Within harmonic transition-state theory on optB88-vdW//rev-vdW-DF2, MoBr<sub>4</sub>* dissociation to MoBr<sub>3</sub>* + Br* on the (110) face of Si-terminated Mo<sub>3</sub>Si carrying 3.7 N(CH<sub>3</sub>)<sub>2</sub> per nm² (A = 1.35 nm²) (remark: the same calculation in rev-vdW-DF2 missed its lab check on clean surfaces' barriers; the layer rearranges into a higher form than its reference, and a lower one may exist; the search may have missed a lower arrangement of the layer; may be too fast, as any rise to the separated fragments isn't counted) is found to have a 200 °C forward rate constant, log10(k/s⁻¹) of 9.7, a 300 °C forward rate constant, log10(k/s⁻¹) of 10.2 and a 400 °C forward rate constant, log10(k/s⁻¹) of 10.5.

the decomposition of Nb(CH<sub>3</sub>)<sub>3</sub>Cl<sub>2</sub>* to Nb(CH<sub>3</sub>)<sub>3</sub>Cl* + Cl* over silicon-terminated NbSi<sub>2</sub>(10-12) with preadsorbed hydrogen (9.8 atoms/nm²) (A = 1.53 nm²) was studied in harmonic transition-state theory on RPBE//rev-vdW-DF2 (remark: the layer rearranges into a higher form than its reference, and a lower one may exist; the saddle has no imaginary mode on a rigid slab; the surface itself rearranges; may be too fast, as any rise to the separated fragments isn't counted; the reactant is unbound in this method, so this means little), where its 200 °C forward rate constant, log10(k/s⁻¹) equals 9.3, its 300 °C forward rate constant, log10(k/s⁻¹) equals 10.0 and its 400 °C forward rate constant, log10(k/s⁻¹) equals 10.6.

Within harmonic transition-state theory on RPBE//rev-vdW-DF2, the reaction Ni(CH2CHCH2)(Cp)* → Ni(CH2CHCH2)* + (Cp)* on Al/Ni-terminated NiAl(110) precovered with 2.1 CH3CH(CH2)CH3 per nm² (A = 0.94 nm²) (remark: DFT didn't follow the whole path; may be too fast, as any rise to the separated fragments isn't counted; the reactant is unbound in this method, so this means little) is found to have a 200 °C forward rate constant, log10(k/s⁻¹) of -1.4, a 300 °C forward rate constant, log10(k/s⁻¹) of 1.0 and a 400 °C forward rate constant, log10(k/s⁻¹) of 2.8.

the reaction Ir(EtCp)(chd)* → Ir(cyclo[CH2CHCHCHCHCH])(EtCp)* + H* on Ir(111) precovered with 5.6 CO per nm² (1.61 nm² cell, chd: 1,3-cyclohexadiene) was studied in harmonic transition-state theory on optB88-vdW//rev-vdW-DF2 (remark: the same calculation in rev-vdW-DF2 missed its lab check on clean surfaces' barriers; may be too fast, as any rise to the separated fragments isn't counted), where its 200 °C forward rate constant, log10(k/s⁻¹) equals 6.4, its 300 °C forward rate constant, log10(k/s⁻¹) equals 7.5 and its 400 °C forward rate constant, log10(k/s⁻¹) equals 8.2.